Simulation summary

With PBEsol on rescaled r2SCAN geometries, we obtain for diffusion of interstitial chlorine in Nb4N3 in I4/mmm, no. 139 (via a kick-out step in which Cl replaces a lattice N atom) (remark: not checked against measurements; the small cell strains the saddle, raising its energy; a lower path may have been missed) an activation barrier for 3D migration neglecting zero-point vibrational energy of 3.90 eV and a migration energy Em for three-dimensional diffusion including r2SCAN ZPE of 3.90 eV.